First-principles data

At the DFT-r2SCAN level, BaAgSF in Cmme shows a crystal density of 5.51 g/cc, a formation energy with respect to competing phases of -35 meV per atom and a cohesive energy of 4.45 eV/atom. According to r2SCAN+rVV10, the (01-12) surface of F6PbZn in No. 148 has an ionization potential (semilocal DFT) of 10.24 eV and an electron affinity (semilocal DFT) of 7.71 eV.